Calculated properties

With DFT (PBE), we obtain for neutral antisite Al on the Ga sublattice in ordered Ga₀.₅Al₀.₅B₂N₃ in P3m1, #156 (48-atom simulation cell, with respect to the elemental phases) a ΔE_f of -2.25 eV.

With DFT (PBE), we obtain for a neutral Al vacancy in Zr2AlN in P63/mmc (32-atom cell) a DOS within ~0.4 eV of E_F of 0.477 states/eV per atom.

With DFT-LDA, we obtain for δ-Ni₂Al₃ a volume per atom of 13.2 Å³/atom.

Calculations on N on the C site in rock-salt tantalum(IV) carbide (substitution level 1/16) with SCAN yield a DOS within ~0.4 eV of E_F of 0.276 states/eV per atom.

Calculations on the (010) surface plane of Al₅GaSb₆ (aluminum gallium antimonide) in Cm, #8 (film thickness 13.2 Å) with vdW-DF2 (remark: doubtful: it includes the strain energy of another functional's geometry) yield a surface energy σ of 0.57 J/m2.

With PBE+D3, we obtain for the intermetallic Cu₃Sn (0001) surface in P6₃/mmc, #194 (film thickness 8.6 Å) a work function φ of 4.45 eV.

With GFN1-xTB (tight binding), we obtain for neutral antisite Se on the S sublattice (site 4 of 4) in TiMoS₂Se₂ in P3m1, #156 (36 atoms/cell) (remark: doubtful: it relaxed to a cell whose proportions differ from the given one's by over 8%) a DOS within ~0.4 eV of E_F of 0.455 states/eV per atom.

Calculations on ordered Cd₀.₅Zn₀.₅Te in R3m, #160 with DFT (PBEsol) yield a unit-cell parameter a of 4.432 Å, a unit-cell parameter c of 21.87 Å, a ρ of 5.797 g cm⁻³, a nearest-neighbor distance averaged over all atoms of 2.677 Å and a minimum atomic pair distance r_min of 2.626 Å.

With DFT (PBE), we obtain for a (110) film of InSb (about 9 Å thick, with P for the outermost Sb) an E_vac − E_CBM of 4.41 eV.

With DFT (PBEsol), we obtain for the (010) surface of AuCuSb in Pmm2 (6.3 Å film) a nearest-neighbor distance averaged over all atoms of 2.629 Å, a z_max − z_min of the slab's atomic positions of 4.593 Å and a minimum atomic pair distance r_min of 2.495 Å.

Calculations on Ti₄NbAl₂C₃ (titanium niobium aluminum carbide) in R3m, #160 with DFT (PBE) (remark: doubtful: it includes the strain energy of another functional's geometry) yield an enthalpy of formation of -0.78 eV atom⁻¹.

With SevenNet-0 (machine-learned potential), we obtain for CaSn3Ta4O14 in R-3m (remark: doubtful: the cell and its end members may not have kept one structure) a mixing enthalpy with respect to Fd3̄m Ca₂Ta₂O₇ and Fd3̄m Sn₂Ta₂O₇ of -2.427 meV per atom.

With BLYP, we obtain for a (110) film of AlAs (about 8 Å thick) an E_vac − E_VBM of 5.16 eV.

Calculations on Ni substituting for Cr in CuAlCr4S8 in I-4m2 (1 in 8) with r2SCAN meta-GGA (remark: doubtful: it includes the strain energy of another functional's geometry) yield a substitutional energy of 2.02 eV.

Calculations on the fluorite-type Al₂Cu (111) surface in Fm3̄m, #225 (film thickness 6.6 Å) with DFT-LDA yield a DOS within ~0.2 eV of E_F of 0.541 states/eV per atom.

With PET-MAD-S 1.6+D3(BJ) (machine-learned potential), we obtain for neutral antisite Sb on the Bi sublattice in BiSb (bismuth antimonide) in R3m, #160 (32-atom host supercell, Bi-rich regime) a ΔE_f of 0.10 eV.

Calculations on ordered BeZn₂S₁.₅Se₁.₅ in P1, #1 with PBE+D3(BJ) yield a theoretical largest gap near E_F of 2.282 eV and a theoretical highest occupied to lowest unoccupied eigenvalue gap of 2.282 eV.

With DFT (PBE), we obtain for a (110) slab of intermetallic PdHg (thickness ~11 Å, Fe replacing the outermost Hg atoms) a spin polarisation in the vicinity of the Fermi level of -73.76 % and a largest on-site spin moment of 3.392 μB.

With DFT (PBE), we obtain for the ordered Ta₀.₅Nb₀.₅P (010) surface in Imm2, #44 (film thickness 5.0 Å) a nearest-neighbor distance averaged over all atoms of 2.461 Å, a z_max − z_min of the slab's atomic positions of 3.432 Å and a minimum atomic pair distance r_min of 2.385 Å.

With MACE-MPA-0+D3(BJ) (machine-learned potential), we obtain for Hf2GeN2O3 in Cmc21 a Hill shear modulus of 67.09 GPa, a Young's modulus (Voigt–Reuss–Hill average) of 173.0 GPa, a frequency of the highest optical mode at Γ in the computed cell of 686.5 cm⁻¹, a Hill-averaged Poisson ratio of 0.289, a speed of sound (longitudinal, polycrystalline) of 5.333 km/s and an isotropic aggregate V_S of 2.903 km/s.

Calculations on the thortveitite-type magnesium diarsenate (110) surface in C2/m, #12 (film thickness 10.2 Å) with r2SCAN meta-GGA (remark: doubtful: the cells may differ in a second way, such as a distortion that only some of them made, so their differences needn't come from the stated change) yield a surface energy σ of 0.60 J/m2.

Calculations on the (100) surface plane of GaAl₂As₃ (gallium aluminum arsenide) in Imm2, #44 (film thickness 4.0 Å) with DFT (PBE) (remark: doubtful: it includes the strain energy of another functional's geometry) yield a surface energy σ of 0.53 J/m2.

With DFT (PBEsol), we obtain for the AgCrSeTe (112̄0) surface in R3m, #160 (film thickness 4.3 Å) (remark: doubtful: the gap is so narrow that the bands may be crossed or inverted) a theoretical band gap of 0.08 eV.

Calculations on an isolated sheet of LiNH₂O₃ in P2₁/c, #14 (layer count 1) with HSE06@PBE yield an E_vac − E_VBM of 7.49 eV.